Computed values

At the r2SCAN ΔSCF on r2SCAN+rVV10 geometries level, a Sn atom (in C4H12N2Sn; bonded to 2 N, and to 2 O of the surface) of the adsorbed product of the step O-H* + O-Sn(NMe2)3* → (O)2Sn(NMe2)2* + HNMe2 (earlier: Sn(NMe2)4 binds at O-H and loses NMe2 as HNMe2) on a-InGaZnO4 with OH coverage of 6.9 nm⁻² (coverage 0.86 per nm²) (remark: not checked against measurements; one small patch, and a learned potential made the glass; the surface is metastable, as it has a lower form; the product may have lower forms) shows a core-level Sn 3d5/2 binding-energy shift (relative to Sn bonded to 4 N in gaseous Sn(NMe2)4) of -0.57 eV, an initial-state part of the Sn 3d5/2 shift (relative to Sn bonded to 4 N in gaseous Sn(NMe2)4) of 0.21 eV and a final-state (screening) part of the Sn 3d5/2 shift (relative to Sn bonded to 4 N in gaseous Sn(NMe2)4) of -0.78 eV. At the r2SCAN ΔSCF on r2SCAN+rVV10 geometries level, a Sn atom (in C2H7O3Sn; bonded to 3 O, and to 2 O of the surface) of the adsorbed product of the step O-Sn(OMe)3* + H2O → O-Sn(OH)(OMe)2* + MeOH (earlier: Sn(OMe)4 monomer binds at O-H and loses OMe as MeOH) on hydroxylated wurtzite ZnO(0001), with 5.6 bridging OH per nm² (coverage 0.92 per nm²) (remark: not checked against measurements; the slab has an unscreened polarization field; the product may have lower forms) shows a core-level Sn 3d5/2 binding-energy shift (relative to Sn bonded to 4 O in gaseous Sn(OMe)4) of -3.11 eV, an initial-state part of the Sn 3d5/2 shift (relative to Sn bonded to 4 O in gaseous Sn(OMe)4) of -1.90 eV and a final-state (screening) part of the Sn 3d5/2 shift (relative to Sn bonded to 4 O in gaseous Sn(OMe)4) of -1.21 eV.